crystal; space group; case; theory; remark; result
alpha-Al2O3; #167; complex of Hf substituting for Al and a missing Al atom, charge -3, spin 1/2, about C1 symmetry, nucleus: Al with 6 O at 1.81 to 2.00 Å, 3.42 Å from the atom with the most spin; PBEsol on HSE06 geometries; the isotropic part lacks core polarization; "²⁷Al Fermi contact coupling A_iso 10.3 MHz; b(²⁷Al) = (A_∥ − A_iso)/2 0.80 MHz"
bare θ-TaN(0001), ending in Ta; -; "O atom (in C5HF6O2; bonded to C, and to 3 Ta of the surface; one of 2 alike) of reacted hexafluoroacetylacetone (enol) (split into C5HF6O2 (on Ta) and H (on Ta)), adsorbate coverage of 1.12 per nm²"; r2SCAN ΔSCF on r2SCAN+rVV10 geometries; "not checked against measurements; the surface is metastable, as it has a lower form; other products may be lower"; "core-level O 1s binding-energy shift (relative to O bonded to C in gaseous Hhfac, after adding the adsorbate-free surface's work function) -1.24 eV; initial-state part of the O 1s shift (relative to O bonded to C in gaseous Hhfac, after adding the adsorbate-free surface's work function) 1.80 eV; final-state (screening) part of the O 1s shift (relative to O bonded to C in gaseous Hhfac, after adding the adsorbate-free surface's work function) -3.04 eV"
interstitial Nb in amorphous Ta75Si25; -; largest-void insertion with ionic relaxation, mean of the per-site values; r2SCAN; a learned potential made the glass; "Bader effective charge of Nb at its stable site, positive for electron loss 0.36 e; Bader volume of Nb at rest 15.7 Å³; m_Nb at the local minimum 0 Bohr magnetons; minimum interatomic distance to Nb at its resting site 2.55 Å"
HfZrO4; Pc; Ta on Hf's site, polar orthorhombic phase, Hf and Zr in alternate (001) planes, charge -1, spin 1, about C1 symmetry, nucleus: Hf with 7 O at 2.05 to 2.22 Å, 3.48 Å from the atom with the most spin; DD-PBE0 on HSE06 geometries; "hardly checked against measurements for such a metal; the isotropic part lacks core polarization"; "¹⁷⁷Hf Fermi contact hyperfine interaction 9.44 MHz; dipolar ¹⁷⁷Hf hyperfine coupling constant T (A∥ = a_iso + 2T) -0.28 MHz"
fluorine-on-oxygen substitutional defect in amorphous indium-gallium-zinc oxide (In:Ga:Zn molar ratio of 5:1:6); -; O site coordinated by two Zn (2.02, 2.24 Å) and two In (2.14, 2.36 Å) in the pristine host; r2SCAN; "a learned potential made the glass; not checked against measurements; one site in one model"; Fermi level, counted upwards from the conduction band minimum, at which the ion takes two electrons and parts into a neutral O vacancy and a distant ion (charge +1) 0.85 eV
SiH4(ad) → SiH3(ad) + H(ad) on RuSi(110) (CsCl prototype, Ru/Si-terminated) with TMM precoverage 2.1 nm⁻²; -; 0.97 nm² cell, tmm: trimethylenemethane; harmonic transition-state theory on r2SCAN+rVV10//rev-vdW-DF2; "the same calculation in rev-vdW-DF2 missed its lab check on clean surfaces' barriers; it may split as it lands"; "log10 of the forward rate constant in s⁻¹ at 200 °C 9.5; log10 of the forward rate constant in s⁻¹ at 300 °C 10.2; log10 of the forward rate constant in s⁻¹ at 400 °C 10.7"
germanium (space group Fd-3m) with a substitutional zinc concentration of 1.4×10²¹ atoms/cm³ (3.12 at.%); -; periodically doped with neutral impurities, r2SCAN cell parameters from before doping, excluding SOC, CB edge read at the L point; HSE06 on r2SCAN geometries; not checked against measurements; M_rms·V_cell for dopant scattering of holes (q = 0.78 Å⁻¹, states 0.40 eV from E_v) 160 eV Å³
amorphous InZnO_x (In/Zn = 5/1); -; In atom (bonded to 5 O at 2.08 to 2.22 Å), melt-quench model no. 4, without defects; r2SCAN with semicore states; "such values missed their lab check, which had only other elements; a learned potential made the glass"; C_Q(¹¹⁵In) 256 MHz
Au; #225; Co solute substituting for Au at the 60° dislocation with Burgers vector 1/2⟨110⟩, 1/2⟨110⟩(111) slip system, dislocation line along ⟨110⟩, one defect every 8.7 Å along the dislocation; PBEsol; -; "nearest-neighbor distance of Co in the bulk 2.82 Å; Löwdin atomic charge on Co (bulk) 0.26 e; Hirshfeld moment on the Co atom in the bulk crystal 1.73 Bohr magnetons"
CHNH* → CH* + NH* on HfSi(210) (Si-term., b < c < a); -; -; rev-vdW-DF2; not checked against measurements; reaction energy E_rxn, non-interacting separate adsorbates -1.01 eV
cubic Sc2O3; -; K interstitial defect; DD-RSH-CAM; "the carriers may be the host's own; a lower state may be missing; a further charge may be stable; this method missed its lab check"; "highest thermodynamically stable charge state 1 e; lowest stable charge state 0.00 e"
wurtzite AlN; -; Na substituting for Al, charge +2, spin 1, about C3v symmetry, nucleus: Al with 4 N at 1.86 to 1.89 Å, 1.89 Å from the atom with the most spin, mean of 6 alike; DD-PBE0 on HSE06 geometries; "the ground state is unsure; may be spin-contaminated"; "²⁷Al nuclear quadrupole coupling constant (NQCC) 4.77 MHz; Voronoi spin population of the atom -0.002 electrons"